Calculated properties

Q: What does DD-RSH-CAM give for a Fe atom occupying a Sn lattice site in Zn2SnO4 (space group P4122, No. 91) (remark: this charge state isn't settled)?
A: The nearest-neighbour Fe–O distance, charge state +4 is 1.98 Å, the off-center distance of the Fe dopant, charge state +4 is 0.19 Å, the nearest-neighbour Fe–O distance, charge state +2 is 1.90 Å, the off-center distance of the Fe dopant, charge state +2 is 0.37 Å, the nearest-neighbour Fe–O distance, charge state 0 is 1.95 Å and the off-center distance of the Fe dopant, charge state 0 is 0.12 Å.

Q: What does r2SCAN give for a Fe atom occupying a Pb lattice site in orthorhombic perovskite PbZrO3 (space group Pbam, No. 55) (Wyckoff site 4g, coordinated by 4 O atoms, average bond length 2.50 Å)?
A: The nearest-neighbour Fe–O distance, charge state 0 is 1.92 Å, the off-center distance of the Fe dopant, charge state 0 is 1.14 Å, the nearest-neighbour Fe–O distance, charge state -1 is 1.98 Å, the off-center distance of the Fe dopant, charge state -1 is 1.32 Å, the nearest-neighbour Fe–O distance, charge state -2 is 1.91 Å and the off-center distance of the Fe dopant, charge state -2 is 1.42 Å.